According to MS-PBEl, BaRuPF [P4/nmm, no. 129] has a density of states within about 0.2 eV of the Fermi level of 0.251 states/eV per atom.
According to r²SCAN+SOC, HfV$_{3}$C$_{3}$Si [R3m, no. 160] (using the HfTa$_{3}$C$_{3}$Si cell parameters) has a density of states within about 0.2 eV of the Fermi level of 0.788 states/eV per atom.
According to DFT (PBEsol), MgY2Ni4Si3 [P-4m2] (+1.5% biaxial strain in the (110) plane, other dimensions held) has a density of states within about 0.2 eV of the Fermi level of 0.682 states/eV per atom, an energy relative to the unstrained cell of 5.884 meV/atom and a mean in-plane stress, positive in tension of 4.096 GPa.
At the rVV10 level, NiAgCu$_{5}$ [R3m, no. 160] shows a density of states within about 0.2 eV of the Fermi level of 0.438 states/eV per atom.
At the DFT (PBEsol) level, In$_{3}$Sn$_{4}$ [C2/m, no. 12] shows a density of states within about 0.2 eV of the Fermi level of 0.516 states/eV per atom.
According to DFT (r2SCAN), TiV2NiSi2 [R-3m] (-1.5% biaxial strain in the (0001) plane) (remark: doubtful: the average over energy may be far from the value at the Fermi level itself, and can even change the other way) has a density of states within about 0.2 eV of the Fermi level of 0.806 states/eV per atom.
At the DFT (PBEsol) level, MnSiAl$_{2}$ [I4/mmm, no. 139] shows a density of states within about 0.2 eV of the Fermi level of 0.524 states/eV per atom, a mean Fermi velocity of 4.604 10⁵ m/s, a spin polarisation near the Fermi level of -3.72 %, a largest spin moment on one atom of 2.182 μB, a magnetocrystalline anisotropy (positive for an easy axis) of -0.118 meV/atom and a magnetocrystalline anisotropy per volume (positive for an easy axis) of -1.424 MJ/m³.
According to r²SCAN+SOC, Ag$_{5}$Cu$_{2}$ [I4/mmm, no. 139] has a density of states within about 0.2 eV of the Fermi level of 0.273 states/eV per atom.
At the WC level, hexagonal CeCu3B2 [P6/mmm, No. 191] shows a density of states within about 0.2 eV of the Fermi level of 1.026 states/eV per atom.
According to DFT (r2SCAN), AuAg$_{4}$CuSn$_{4}$ [Pm, no. 6] (under biaxial strain of +0.5% in the (100) plane) has a density of states within about 0.2 eV of the Fermi level of 0.296 states/eV per atom.
According to vdW-DF-cx, Au$_{2}$CdGeS$_{3}$Te [Cm, no. 8] has a density of states within about 0.2 eV of the Fermi level of 0.030 states/eV per atom.
According to mBEEF, Cr2Ir [Cmcm] (+3% biaxial strain in the (001) plane) (remark: doubtful: the average over energy may be far from the value at the Fermi level itself, and can even change the other way) has a density of states within about 0.2 eV of the Fermi level of 1.079 states/eV per atom.
According to r²SCAN+SOC, TiIn [P4/mmm, no. 123] has a density of states within about 0.2 eV of the Fermi level of 1.157 states/eV per atom.
According to WC, Co4Al3Ge [Pmmm] has a density of states within about 0.2 eV of the Fermi level of 0.544 states/eV per atom, a spin polarisation near the Fermi level of 46.80 % and a largest spin moment on one atom of 0.443 μB.
According to hybrid DFT (HSE06), MnPtFe$_{4}$ [Cmmm, no. 65] has a density of states within about 0.2 eV of the Fermi level of 0.362 states/eV per atom, a spin polarisation near the Fermi level of -35.56 % and a largest spin moment on one atom of 4.120 μB.
According to MS-B86bl, Nb$_{3}$MoC$_{2}$N$_{2}$ [P3m1, no. 156] has a density of states within about 0.2 eV of the Fermi level of 0.290 states/eV per atom.
At the hybrid DFT (HSE06) level, La2Ir3NiP4 [P-4m2] shows a density of states within about 0.2 eV of the Fermi level of 0.338 states/eV per atom.
At the DFT (LDA) level, Ti$_{3}$Ir$_{2}$NiZn$_{2}$Si [Amm2, no. 38] shows a density of states within about 0.2 eV of the Fermi level of 0.576 states/eV per atom.
According to optB88-vdW, MnSnS$_{3}$ [P2$_{1}$/m, no. 11] (ferromagnetic configuration) has a density of states within about 0.2 eV of the Fermi level of 0.345 states/eV per atom, a spin polarisation near the Fermi level of -17.29 % and a largest spin moment on one atom of 3.877 μB.
At the MGGAC level, RhGa$_{2}$Al$_{6}$ [P$\bar{6}$2m, no. 189] shows a density of states within about 0.2 eV of the Fermi level of 0.242 states/eV per atom.
According to r²SCAN+rVV10, Nb$_{2}$MoSe$_{4}$Te$_{2}$ [P3m1, no. 156] (-1.5% strain applied along the [1$\bar{1}$00] axis) has a density of states within about 0.2 eV of the Fermi level of 0.748 states/eV per atom, an energy relative to the unstrained cell of 2.330 meV/atom and a uniaxial stress, positive in tension of -1.894 GPa.
According to v2-sregTM, SrHfSb [I4/mmm, no. 139] has a density of states within about 0.2 eV of the Fermi level of 0.839 states/eV per atom.
According to DFT (LDA), La$_{2}$PdCuO$_{6}$ [R$\bar{3}$, no. 148] (under biaxial strain of +1% in the (0001) plane) has a density of states within about 0.2 eV of the Fermi level of 0.535 states/eV per atom.
According to vdW-DF3-opt2, AlSbSe$_{2}$Te [P3m1, no. 156] has a density of states within about 0.2 eV of the Fermi level of 0.040 states/eV per atom.
At the DFT (r2SCAN) level, tetragonal Hf4WCN4 [I4mm, No. 107] shows a density of states within about 0.2 eV of the Fermi level of 0.335 states/eV per atom.
At the DFT (PBEsol) level, Rh3Ni7 [C2/m] (-2% biaxial strain in the (100) plane) shows a density of states within about 0.2 eV of the Fermi level of 1.709 states/eV per atom, a spin polarisation near the Fermi level of -31.20 %, a largest spin moment on one atom of 0.583 μB and a mean in-plane stress, positive in tension of -9.149 GPa.
According to v2-sregTM, CdMgSTe [I$\bar{4}$m2, no. 119] (remark: doubtful: the average over energy may be far from the value at the Fermi level itself, and can even change the other way) has a density of states within about 0.2 eV of the Fermi level of 0.061 states/eV per atom.
According to DFT (PBEsol), Ni$_{6}$Zn$_{2}$N [P4/mmm, no. 123] has a density of states within about 0.2 eV of the Fermi level of 0.715 states/eV per atom.
At the WC level, Fe3Ni [P2/m] shows a density of states within about 0.2 eV of the Fermi level of 1.102 states/eV per atom, a mean Fermi velocity of 2.606 10⁵ m/s, a spin polarisation near the Fermi level of -28.20 % and a largest spin moment on one atom of 2.413 μB.
According to DFT (PBEsol), Hf$_{2}$InN [R$\bar{3}$m, no. 166] (+2% strain applied along the [11$\bar{2}$0] axis) has a density of states within about 0.2 eV of the Fermi level of 0.408 states/eV per atom, a mean Fermi velocity of 4.356 10⁵ m/s, an energy relative to the unstrained cell of 4.476 meV/atom and a uniaxial stress, positive in tension of 4.055 GPa.
At the DFT (PBEsol) level, Ca$_{2}$AgGe$_{2}$ [C2/m, no. 12] shows a density of states within about 0.2 eV of the Fermi level of 0.319 states/eV per atom.
At the hybrid DFT (HSE06) level, UWN4 [P4/mmm] (+1.5% biaxial strain in the (001) plane) shows a density of states within about 0.2 eV of the Fermi level of 0.137 states/eV per atom, an energy relative to the unstrained cell of 11.19 meV/atom and a mean in-plane stress, positive in tension of 10.94 GPa.